Calculated properties

With DFT (r2SCAN), we obtain for Sr6Ge [P21/m] a net magnetic moment of 0.01 μB/atom.

With DFT (r2SCAN), we obtain for monoclinic PtSi2O6 [P2_1/c] a net magnetic moment of 0.00 μB/atom.

With DFT (r2SCAN), we obtain for orthorhombic Nb3C2 [Fddd] a net magnetic moment of 0.00 μB/atom.

Calculations on tetragonal Sr2YMnO5 [P-42m] with r2SCAN+U yield a net magnetic moment of 0.00 μB/atom.

With DFT (r2SCAN), we obtain for orthorhombic strontium fluoride (SrF2) [Amm2] a net magnetic moment of 0.00 μB/atom.

Calculations on tetragonal GaP3N6 [P4_32_12] with r2SCAN+rVV10 yield a net magnetic moment of 0.00 μB/atom.

With DFT (r2SCAN), we obtain for orthorhombic K4(S2)(CO3) [Amm2] a net magnetic moment of 0.00 μB/atom.

With DFT (r2SCAN), we obtain for orthorhombic bismuth vanadate (BiVO4) [Cmc2_1] a net magnetic moment of 0.00 μB/atom.

Calculations on PbFCl-type praseodymium oxychloride [P4/nmm] with r2SCAN+rVV10 (remark: 4f moments left out) yield a net magnetic moment of 0.00 μB/atom.

With DFT (r2SCAN), we obtain for tetragonal CrNb6O4 [I4mm] a net magnetic moment of 0.00 μB/atom.

With DFT (r2SCAN), we obtain for rhombohedral Zr2AgB3 [R-3m] a net magnetic moment of 0.00 μB/atom.

Calculations on monoclinic RbTl2Fe3O6 [P2_1] with r2SCAN+rVV10 yield a net magnetic moment of 0.00 μB/atom.

With r2SCAN+U, we obtain for orthorhombic CaFeRuO4 [Pmmn] a net magnetic moment of 0.00 μB/atom.

With DFT (r2SCAN), we obtain for hexagonal MnCoAs [P-62m] a net magnetic moment of 1.44 μB/atom.

With r2SCAN+rVV10, we obtain for Bi2ZrO5 [P-1] a net magnetic moment of 0.00 μB/atom.

Calculations on orthorhombic BaNiTiO4 [Pmc2_1] with r2SCAN+U yield a net magnetic moment of 0.00 μB/atom.